## ordered CsCl0.5Br0.5 (space group No. 123), +3% biaxial strain in the (001) plane
MACE-MPA-0 (machine-learned potential) results
volume per atom: 42 A^3/atom

## ScAlBN3 (space group P3m1), on the lattice of GaAlBN3
HSE06 results
calculated minimum direct band gap: 3.443 eV

## α-quartz-type BeF2, +1.5% biaxial strain in the (0001) plane
GW (G₀W₀@PBE) results
calculated band gap: 12.9 eV

## Fe2RuTiO6 (space group No. 146)
MS2 results
remark: doubtful: it includes the strain energy of another functional's geometry
formation energy: -1.7 eV per atom